First-principles data

Q: What does r2SCAN give for Hf10Si7 (P-31m)?
A: The reflectance at a wavelength of 450 nm is 46 %, the reflectance at a wavelength of 550 nm is 47 %, the reflectance at a wavelength of 633 nm is 49 % and the reflectance at a wavelength of 650 nm is 50 %.

Task: estimate the r2SCAN result for Ge6Nb5V5 (Amm2).
Answer: avg. Bader charge (Nb) 0.75 e, avg. Bader charge (V) 0.79 e and avg. Bader charge (Ge) -1.29 e